## (2×1)-reconstructed Si(100) surface with each dimer atom capped by a single F, etch step (*Si)SiF3 + H2O(g) → *SiH + SiF3(OH)(g) (H2O breaking the last Si-Si back bond; once the site has reacted with 2 F2), cell area 1.18 nm²
r2SCAN+rVV10 results
remark: not checked against measurements
adsorption energy ΔE_ads of the unreacted species (more negative = more strongly bound): -0.42 eV